DFT results

TlBr2I (space group P63/mmc) | SevenNet-l3i5 (machine-learned potential) | heat of formation -0.59 eV per atom
TiNi₄Cu₅ (space group P4/mmm, No. 123) | mBEEF (remark: doubtful: it includes the strain energy of another functional's geometry) | heat of formation 0.06 eV per atom
Mg₃Y₃Au₂Cu (space group P6̄2m, No. 189) | DFT (LDA) (remark: doubtful: it includes the strain energy of another functional's geometry) | heat of formation -0.54 eV per atom
KSbN2 (space group Fd-3m) | DFT (LDA) | heat of formation 0.35 eV per atom
Sc2In3Al2N7 (space group I4mm) | DFT (LDA) (remark: doubtful: it includes the strain energy of another functional's geometry) | heat of formation -1.20 eV per atom
SrWF₆ (space group Fm3̄m, No. 225), relaxed from Fm-3m | BEEF-vdW | heat of formation -2.97 eV per atom
RuCuAl₄ (space group C2/m, No. 12) | DFT-PBEsol | heat of formation -0.36 eV per atom
LaMnSb₂ (space group P4/nmm, No. 129) | DFT-PBEsol | heat of formation -0.61 eV per atom
Sr3WO6 (space group C2/m) | LAK (remark: doubtful: it includes the strain energy of another functional's geometry) | heat of formation -3.04 eV per atom
La4Al3 (space group R-3) | DFT-PBEsol | heat of formation -0.27 eV per atom
ZrCoAs (space group P4/nmm, No. 129) | DFT-r2SCAN | heat of formation -0.20 eV per atom
Ti₂InC (space group R3m, No. 160) | DFT-r2SCAN | heat of formation -0.80 eV per atom
MgSiSe₃ (space group C2/c, No. 15) | DFT-HSE06 (remark: doubtful: it includes the strain energy of another functional's geometry) | heat of formation -0.79 eV per atom
FeTiAs (space group P-62m) | DFT (LDA) | heat of formation -0.33 eV per atom
Mn₅Co₆Ge (space group Immm, No. 71) | PET-OMat-S (machine-learned potential) | heat of formation -0.13 eV per atom
Mo₅Sb₄ (space group I4/m, No. 87) | DFT-PBEsol | heat of formation 0.03 eV per atom
NiAu₂ (space group Cmmm, No. 65) | DFT-r2SCAN | heat of formation 0.12 eV per atom
La₁₂Sn₃Al (space group P4/mmm, No. 123) | PET-OMat-S (machine-learned potential) | heat of formation -0.41 eV per atom
BeHgPbSe₄ (space group Ama2, No. 40) | DFT-r2SCAN | heat of formation -0.34 eV per atom
HfPtIn₅ (space group P4/mmm, No. 123) | vdW-DF-C09 | heat of formation -0.16 eV per atom
strontium indate (space group R3̄m, No. 166) | DFT (LDA) (remark: doubtful: it includes the strain energy of another functional's geometry) | heat of formation -2.18 eV per atom
Y₂Zr₂S₇ (space group Fd3̄m, No. 227) | DFT-PBEsol | heat of formation -1.66 eV per atom
In4NSb3 (space group I-42m) | DFT-HSE06 | heat of formation -0.03 eV per atom
ZnAl₂SnO₆ (space group R3, No. 146), R3 ordering, 23% unlike pairs | DFT-HSE06 | heat of formation -2.32 eV per atom